Simulation summary

scheelite-type barium tungstate (No. 88), temperature: 600 | Boltzmann equation in PET-MAD (on a structure that the potential relaxed and DFT didn't) | average phonon thermal conductivity at 600 K from Boltzmann transport with an ML potential: 1.30 W/(m K) | lattice thermal conductivity along the most conductive direction at 600 K from the Boltzmann transport equation with a machine-learned potential: 1.40 W/(m K) | lattice contribution to the thermal conductivity at 600 K, minimized over direction (Boltzmann equation, ML interatomic potential): 1.10 W/(m K) | κ_L,max/κ_L,min at 600 K (MLIP, BTE): 1.29 | directionally averaged lattice thermal conductivity κ_L of the isotopically pure crystal at 600 K from the phonon BTE with an ML potential: 1.30 W/(m K) | average phonon linewidth-to-frequency ratio at 600 K from the Boltzmann transport equation with a machine-learned interatomic potential: 6.4 %
monoclinic ZrO2 (P21/c), temperature: 600 | Boltzmann equation in PET-MAD (on a structure that the potential relaxed and DFT didn't) | average phonon thermal conductivity at 600 K from Boltzmann transport with an ML potential: 5.10 W/(m K) | lattice thermal conductivity along the most conductive direction at 600 K from the Boltzmann transport equation with a machine-learned potential: 5.70 W/(m K) | lattice contribution to the thermal conductivity at 600 K, minimized over direction (Boltzmann equation, ML interatomic potential): 4.40 W/(m K) | κ_L,max/κ_L,min at 600 K (MLIP, BTE): 1.29 | directionally averaged lattice thermal conductivity κ_L of the isotopically pure crystal at 600 K from the phonon BTE with an ML potential: 5.20 W/(m K) | average phonon linewidth-to-frequency ratio at 600 K from the Boltzmann transport equation with a machine-learned interatomic potential: 3.7 %